- MoSi6W2 (#21), (001) biaxial strain, ε = +1%: LDA (remark: doubtful: it includes the strain energy of another functional's geometry) energy relative to the unstrained cell 7.043 meV/atom
- A-type lutetium oxide, (0001) biaxial strain, ε = -1.5%: LAK energy relative to the unstrained cell 6.174 meV/atom, mean in-plane stress, positive in tension -5.167 GPa
- 3R graphite (carbon), (0001) biaxial strain, ε_∥ = +1.5%, ε_⊥ = 0: rev-vdW-DF2 energy relative to the unstrained cell 14.53 meV/atom, mean in-plane stress, positive in tension 17.37 GPa
- AuCu3-type In3Sc (#221), uniaxial [111] strain of -1.2%: PET-OMat-S (machine-learned potential) energy relative to the unstrained cell 0.564 meV/atom, uniaxial stress, positive in tension -0.653 GPa
- wurtzite aluminum nitride (#186), uniaxial [11-20] strain of +2%: PET-MAD-S 1.6 (machine-learned potential) energy relative to the unstrained cell 4.184 meV/atom, uniaxial stress, positive in tension 6.315 GPa
- GaO3Sc (#8), (010) biaxial strain, ε = -1.6%: r²SCAN energy relative to the unstrained cell 6.313 meV/atom, mean in-plane stress, positive in tension -5.694 GPa
- Cu2GeTe4Zn (#82), (001) biaxial strain, ε = +1.6%: r²SCAN energy relative to the unstrained cell 2.922 meV/atom, mean in-plane stress, positive in tension 1.072 GPa
- cinnabar-type mercury telluride, (0001) biaxial strain, ε = +1%: SevenNet-0 (machine-learned potential) energy relative to the unstrained cell 0.470 meV/atom, mean in-plane stress, positive in tension 0.221 GPa